[r²SCAN] CaZrN₂ [#166]: E_hull = 0.0 meV/atom, E_coh per atom = 6.10 eV/atom, crystallographic density Dx = 4.98 g/cm³
[r²SCAN] SrBiO₂Cl [#63]: E_hull = 0.0 meV/atom, E_coh per atom = 4.44 eV/atom, crystallographic density Dx = 6.03 g/cm³, E_form (SOC) = -2.153 eV/atom